First-principles data

trigonal SrPbMgH6 (P3m1), +3.6% shear deformation between [0001] and [1-100] | HSE06 | photon energy at which the absorption coefficient reaches 10 μm⁻¹ 3.614 eV | optical reflectance for 589 nm light 19.78 % | RI at 589 nm 2.602 | optical extinction coefficient at a wavelength of 589 nm 0.000 | RI at 193 nm 1.534 | optical extinction coefficient at a wavelength of 193 nm 1.750
tetragonal Ge2ZrSnO6 (P4/mmm) | DD-PBE0 | photon energy at which the absorption coefficient reaches 10 μm⁻¹ 3.519 eV | optical reflectance for 589 nm light 21.46 % | RI at 589 nm 2.726 | optical extinction coefficient at a wavelength of 589 nm 0.000 | RI at 193 nm 1.292 | optical extinction coefficient at a wavelength of 193 nm 1.926
orthorhombic In3Al2As3Sb2 (Imm2) | HSE06 | photon energy at which the absorption coefficient reaches 10 μm⁻¹ 2.166 eV | optical reflectance for 589 nm light 35.13 % | RI at 589 nm 3.869 | optical extinction coefficient at a wavelength of 589 nm 0.389 | RI at 193 nm 1.185 | optical extinction coefficient at a wavelength of 193 nm 2.426
monoclinic PdTeO3 (P21/m), (001) plane strained biaxially by +2%, remaining dimensions unchanged | HSE12 | photon energy at which the absorption coefficient reaches 10 μm⁻¹ 3.867 eV | optical reflectance for 589 nm light 14.61 % | RI at 589 nm 2.238 | optical extinction coefficient at a wavelength of 589 nm 0.000 | RI at 193 nm 2.525 | optical extinction coefficient at a wavelength of 193 nm 1.525